Simulation summary

Formula & Symmetry & Functional & Crystal density [g/cm3] & Cohesive energy (E$_{coh}$) [eV atom⁻¹] \\
\hline
SrNb$_{2}$O$_{4}$ & Pmmn & DFT (r2SCAN) & 5.97 & 6.61 \\